First-principles data

We ran DFT (r2SCAN) on Tc6IrSi in P-6 and found that its net magnetic moment μ is 0.0 μB/atom.
When H2O2ScY in #122 is calculated with DFT (r2SCAN), the net magnetic moment μ is 0.0 μB/atom.
We ran DFT (r2SCAN) on Sr2SnO4 in P-62m and found that its net magnetic moment μ is 0.0 μB/atom.
When GePa3 in #221 is calculated with DFT-PBEsol, the net magnetic moment μ is 0.0 μB/atom.
When bismuth niobate in #2 is calculated with DFT (r2SCAN), the net magnetic moment μ is 0.0 μB/atom.
When Ge3O8Pb in #65 is calculated with DFT (r2SCAN), the net magnetic moment μ is 0.0 μB/atom.
We ran DFT (r2SCAN) on Fe24Zr5 in #217 and found that its net magnetic moment μ is 2.0 μB/atom.
We ran r²SCAN+rVV10 on BeIrSbTe2 in #29 and found that its net magnetic moment μ is 0.0 μB/atom.
When mullite-type GdMn2O5 is calculated with DFT (r2SCAN), the net magnetic moment μ is 0.0 μB/atom.
We ran hybrid DFT (HSE06) on Rb2SiTe4Zn in #121 and found that its net magnetic moment μ is 0.0 μB/atom.
When AlGa2MnNi4 in #166 is calculated with DFT (r2SCAN), the net magnetic moment μ is 0.6 μB/atom.
We ran HSE06+D3 on S3ScSm in #62 (remark: 4f moments left out) and found that its net magnetic moment μ is 0.0 μB/atom.
When Ba4Bi4Hf in #218 is calculated with r²SCAN+rVV10, the net magnetic moment μ is 0.0 μB/atom.
We ran hybrid DFT (HSE06) on Sb4BO6(BO3) in P21 and found that its net magnetic moment μ is 0.0 μB/atom.
We ran DFT-PBEsol on Sc3TiPt4 in Im-3m and found that its net magnetic moment μ is 0.0 μB/atom.
When BaBe4O26PbSr6Ti7 in #8 is calculated with DFT (r2SCAN), the net magnetic moment μ is 0.0 μB/atom.
When half-Heusler NiSbTi is calculated with DFT (LDA), the net magnetic moment μ is 0.0 μB/atom.
We ran r²SCAN+rVV10 on BeSSeZn in #160 and found that its net magnetic moment μ is 0.0 μB/atom.
When Sb3Se6Y in #6 is calculated with DFT (r2SCAN), the net magnetic moment μ is 0.0 μB/atom.
When CuNd3O in #63 is calculated with DFT (r2SCAN) (remark: 4f moments left out), the net magnetic moment μ is 0.1 μB/atom.
When Ge2MoNb2 in #127 is calculated with DFT (r2SCAN), the net magnetic moment μ is 0.0 μB/atom.
We ran r²SCAN+U on Nb2O5V2 in #12 and found that its net magnetic moment μ is 0.0 μB/atom.
When NbO6V3 in #146 is calculated with r²SCAN+U, the net magnetic moment μ is 0.2 μB/atom.
We ran r²SCAN+rVV10 on ordered WSe1.5S0.5 in #194 and found that its net magnetic moment μ is 0.0 μB/atom.
We ran DFT (r2SCAN) on chalcopyrite cadmium silicon arsenide in #122 and found that its net magnetic moment μ is 0.0 μB/atom.
We ran r²SCAN+rVV10 on LaS3Tl3 in #148 and found that its net magnetic moment μ is 0.0 μB/atom.
We ran DFT (r2SCAN) on GaGeOsZn in #102 and found that its net magnetic moment μ is 0.0 μB/atom.
We ran DFT (r2SCAN) on Fe2OS2Sr in #59 and found that its net magnetic moment μ is 0.0 μB/atom.
When Al2N4SiZn in #26 is calculated with DFT (r2SCAN), the net magnetic moment μ is 0.0 μB/atom.
When Mg4GeS5 in R-3m is calculated with DFT (r2SCAN), the net magnetic moment μ is 0.0 μB/atom.
When BaBiCoNiSb2Zr2 in #156 is calculated with DFT (r2SCAN), the net magnetic moment μ is 0.0 μB/atom.
When CdNb2O8Tl4 in #5 is calculated with hybrid DFT (HSE06), the net magnetic moment μ is 0.0 μB/atom.